Simulation summary

crystal  space group  method  result
orthorhombic NbRhP$_{2}$  Pnma  r2SCAN  resistivity times mean free path along worst axis 28.7 ×10⁻¹⁶ Ω m²
tetragonal LaRuGa$_{5}$  P4/mmm  r2SCAN  resistivity times mean free path along worst axis 21.1 ×10⁻¹⁶ Ω m²
tetragonal Sr$_{2}$NiReO$_{6}$  I4/m  r2SCAN+U  resistivity times mean free path along worst axis 52.8 ×10⁻¹⁶ Ω m²; spin polarisation of current 100 %
tetragonal Ti$_{2}$CuGa$_{2}$  P4/mbm  r2SCAN  resistivity times mean free path along worst axis 38.4 ×10⁻¹⁶ Ω m²
tetragonal Ba$_{2}$Ag$_{3}$ZnAl$_{4}$  P$\bar{4}$m2  r2SCAN  resistivity times mean free path along worst axis 25.4 ×10⁻¹⁶ Ω m²
rhombohedral Sc$_{4}$Co$_{2}$PtZn  R$\bar{3}$m  r2SCAN  resistivity times mean free path along worst axis 36.0 ×10⁻¹⁶ Ω m²
monoclinic Sr$_{4}$Sn$_{5}$Ge$_{2}$  P2/m  r2SCAN  resistivity times mean free path along worst axis 29.4 ×10⁻¹⁶ Ω m²
SmNiGe  Pnma  r2SCAN  resistivity times mean free path along worst axis 21.6 ×10⁻¹⁶ Ω m²
orthorhombic La$_{4}$IrSi$_{3}$  Pmm2  r2SCAN  resistivity times mean free path along worst axis 89.4 ×10⁻¹⁶ Ω m²; spin polarisation of current 13 %
tetragonal ZrTiFe$_{2}$  P4/mmm  r2SCAN  resistivity times mean free path along worst axis 8.87 ×10⁻¹⁶ Ω m²; spin polarisation of current 24 %
tetragonal Ca$_{6}$MgIn  I4/mmm  r2SCAN  resistivity times mean free path along worst axis 22.3 ×10⁻¹⁶ Ω m²
monoclinic TiVS$_{4}$  C2/m  r2SCAN+rVV10  resistivity times mean free path along worst axis 299 ×10⁻¹⁶ Ω m²; spin polarisation of current 69 %
tetragonal Mg$_{3}$HfPt$_{12}$  P4/mmm  r2SCAN  resistivity times mean free path along worst axis 15.6 ×10⁻¹⁶ Ω m²
rhombohedral CuAu$_{2}$Zn$_{4}$  R$\bar{3}$m  r2SCAN  resistivity times mean free path along worst axis 13.9 ×10⁻¹⁶ Ω m²
monoclinic Eu$_{3}$ReO$_{6}$  P2$_{1}$/c  r2SCAN  resistivity times mean free path along worst axis 92.8 ×10⁻¹⁶ Ω m²; spin polarisation of current 100 %
monoclinic La$_{8}$Al$_{3}$Ge$_{9}$  C2/m  r2SCAN  resistivity times mean free path along worst axis 50.6 ×10⁻¹⁶ Ω m²; spin polarisation of current 8 %
monoclinic VMoPd$_{3}$  C2/m  r2SCAN  resistivity times mean free path along worst axis 23.3 ×10⁻¹⁶ Ω m²
tetragonal Pd$_{9}$Pt$_{2}$Ag  P4/mmm  r2SCAN  resistivity times mean free path along worst axis 9.26 ×10⁻¹⁶ Ω m²; spin polarisation of current 13 %
monoclinic Ni$_{6}$Si$_{5}$  P2$_{1}$/m  r2SCAN  resistivity times mean free path along worst axis 129 ×10⁻¹⁶ Ω m²
monoclinic Mn$_{2}$FeC  P2$_{1}$/c  r2SCAN  resistivity times mean free path along worst axis 30.1 ×10⁻¹⁶ Ω m²; spin polarisation of current 29 %
tetragonal CrFe$_{8}$  I4/mmm  r2SCAN  resistivity times mean free path along worst axis 13.9 ×10⁻¹⁶ Ω m²; spin polarisation of current 42 %
orthorhombic Y$_{2}$Cu$_{2}$Sn  Cmmm  r2SCAN  resistivity times mean free path along worst axis 21.5 ×10⁻¹⁶ Ω m²
Sr2Ca2In2N  I41/amd  r2SCAN  resistivity times mean free path along worst axis 102 ×10⁻¹⁶ Ω m²
Zr2TiRh5  Pbam  r2SCAN  resistivity times mean free path along worst axis 23.7 ×10⁻¹⁶ Ω m²
orthorhombic Ca$_{3}$NiGa$_{2}$  Pnma  r2SCAN  resistivity times mean free path along worst axis 50.7 ×10⁻¹⁶ Ω m²
monoclinic Y$_{3}$Au$_{4}$Al$_{7}$  C2/m  r2SCAN  resistivity times mean free path along worst axis 44.4 ×10⁻¹⁶ Ω m²
triclinic ScZr$_{3}$Sn  P$\bar{1}$  r2SCAN  resistivity times mean free path along worst axis 39.6 ×10⁻¹⁶ Ω m²
orthorhombic CaRhZn  Pnma  r2SCAN  resistivity times mean free path along worst axis 24.9 ×10⁻¹⁶ Ω m²
Cr4As3  Cm  r2SCAN  resistivity times mean free path along worst axis 114 ×10⁻¹⁶ Ω m²
orthorhombic Mg$_{5}$Ir$_{3}$  Cmmm  r2SCAN  resistivity times mean free path along worst axis 33.5 ×10⁻¹⁶ Ω m²
rhombohedral Pd$_{6}$PtSn$_{12}$  R$\bar{3}$  r2SCAN  resistivity times mean free path along worst axis 20.1 ×10⁻¹⁶ Ω m²
Au1 N1 Sc3  R-3c  r2SCAN  resistivity times mean free path along worst axis 20.4 ×10⁻¹⁶ Ω m²